First-principles data

| Compound | Space group | System | Theory | Remark | Surface energy [J/m²] |
|---|---|---|---|---|---|
| KNaTeBr6 | P312 | (11-20) surface, 11.0 Å film | hybrid DFT (HSE06) | doubtful: it includes the strain energy of another functional's geometry | 0.21 |
| Ta₃Mo | C2/m | (100) surface plane, thickness t = 13.8 Å | DFT (r2SCAN) | - | 2.75 |
| ordered Cd₀.₆Zn₀.₄Se₀.₄Te₀.₆ | Imm2 | (100) surface plane, thickness t = 4.3 Å | hybrid DFT (HSE06) | - | 0.20 |
| SrMoF6 | I4/m | (110) surface, 13.0 Å film | BEEF-vdW | doubtful: it includes the strain energy of another functional's geometry | 0.43 |
| Cs₄RbCuSb₂ | R3̄m | (101̄0) surface plane, thickness t = 9.1 Å | DFT (r2SCAN) | - | 0.25 |
| YZn₄Ga₂ | Cmmm | (110) surface plane, thickness t = 11.6 Å | PET-MAD-S 1.6 (machine-learned potential) | - | 1.25 |
| Zr2S | P-3m1 | (11-20) surface, 10.6 Å film | hybrid DFT (HSE06) | doubtful: it includes the strain energy of another functional's geometry | 1.79 |
| Mg₂PdAl | P6₃/mmc | (0001) surface plane, thickness t = 8.6 Å | vdW-DF-C09 | doubtful: it includes the strain energy of another functional's geometry | 1.11 |
| Sc₂ZrAl₆ | P6/mmm | (101̄0) surface plane, thickness t = 19.9 Å | hybrid DFT (HSE06) | doubtful: it includes the strain energy of another functional's geometry | 1.31 |
| Cu₂PS₄ | I4̄2m | (100) surface plane, thickness t = 13.3 Å | PBEsol+D3(BJ) | doubtful: it includes the strain energy of another functional's geometry | 0.73 |
| K2Se5 | C2/m | (110) surface, 12.3 Å film | hybrid DFT (HSE06) | - | 0.11 |
| AuGaS₂ | Cc | (010) surface plane, thickness t = 4.2 Å | DFT (r2SCAN) | - | 0.02 |
| CdHgOSe | Pca2₁ | (100) surface plane, thickness t = 13.4 Å | r2SCAN+rVV10 | doubtful: it includes the strain energy of another functional's geometry | 0.54 |
| RuB | P-6m2 | (11-20) surface, 8.5 Å film | r2SCAN+SOC | doubtful: it includes the strain energy of another functional's geometry | 3.13 |
| LaFeCN | P4/nmm | (100) surface plane, thickness t = 7.2 Å | r2SCAN+rVV10 | - | 2.07 |
| ZnO | R3m | (11-20) surface, 6.4 Å film | DFT (r2SCAN) | - | 1.15 |
| InSnI₃ | R3̄ | (0001) surface plane, thickness t = 7.8 Å | DFT (r2SCAN) | - | 0.08 |
| Pt5Cu4 | I4/mmm | (100) surface, 8.1 Å film | DFT (PBEsol) | - | 2.00 |
| KNaCdSnS4 | I-4 | (100) surface, 10.5 Å film | PET-OMat-S+D3(BJ) (machine-learned potential) | - | 0.45 |
| chalcopyrite In₀.₅Ga₀.₅As | - | (110) surface plane, thickness t = 12.5 Å | DFT (PBEsol) | - | 0.62 |
| Pt4Ni4Ga | I4/mmm | (110) surface, 11.1 Å film | DFT (LDA) | doubtful: it includes the strain energy of another functional's geometry | 2.69 |
| Rh₂Pt | I4/mmm | (101) surface plane, thickness t = 10.5 Å | hybrid DFT (HSE06) | doubtful: it includes the strain energy of another functional's geometry | 2.26 |
| RbLuO₂ | P6₃/mmc | (112̄0) surface plane, thickness t = 8.5 Å | hybrid DFT (HSE06) | - | 0.93 |
| Ti₂NbCN₂ | I4mm | (100) surface plane, thickness t = 6.1 Å | DFT (r2SCAN) | - | 3.05 |